* ordered Ba₁.₅Sr₀.₅H₃NSe₆ (space group No. 174), 4 GPa: PBE+D3(BJ) calculated Eg 0.00 eV
* GaAlBN3 (space group P3m1): r²SCAN calculated Eg 3.77 eV
* zinc-blende MgO: GGA-PBEsol calculated Eg 3.55 eV; vs measured: MgO (phase not stated): band gap 7.8 eV (bulk value, approximate)
* PbSeO₃ (space group No. 11), (001) plane strained biaxially by +1.6%: HSE06@PBE calculated Eg 3.84 eV; vs measured: unstrained PbSeO3 (P21/m): band gap 3.17 eV
* ordered In₀.₅Ga₀.₂₅Al₀.₂₅Sb (space group No. 6): r²SCAN (remark: doubtful: the gap is so narrow that the bands may be crossed or inverted) calculated Eg 0.13 eV
* β-Si₃N₄ (space group No. 176): GLLB-SC calculated Eg 7.15 eV; vs measured: Si3N4 (amorphous): band gap 5.0 eV (stoichiometric)
* BaSrIrO₄ (space group No. 107): vdW-DF-C09 calculated Eg 0.00 eV
* CdMgSSe (space group P3m1), +0.5% biaxial strain in the (11-20) plane: B3LYP calculated Eg 2.55 eV
* AgCuAl (space group P3m1), +2.4% uniaxial strain along [0001]: vdW-DF2 calculated Eg 0.00 eV
* TiGeO₄ (space group No. 65): HSE calculated Eg 2.76 eV
* AlBP2 (space group R3m): HSE calculated Eg 1.29 eV
* InGaAs2 (space group Cm): GGA-PBEsol calculated Eg 0.00 eV; vs measured: Ga0.5In0.5As (alloy, F-43m): band gap 0.72 eV (polycrystal, 300 K, direct, n = 5e16 to 2.5e18 cm-3, photoconductivity)